At the DFT-r2SCAN level, an In atom (with a share of the trapped electrons; neighbours O at 2.14, 2.14, 2.31 and 2.58 Å; H at 2.31 Å; nearest metal Zn at 2.60 Å; 2.27 Å from the defect) at an O vacancy holding one H (charge -1; as H on metal; the missing O was bonded to 1 In and 2 Ga; nearest metals Ga at 1.6 Å, In at 2.3 Å, Ga at 2.6 Å, Zn at 3.5 Å and Ga at 3.5 Å) in amorphous InGaZnO4 of low density (5.53 g/cm³) (remark: a learned potential made the glass; metals trap two of the electrons, and in HSE06 such forms are almost never as stable as charge +1; includes a lasting rearrangement of the glass) shows a Δn<sub>s</sub> in the atomic sphere relative to the same atom without the defect of 0.19.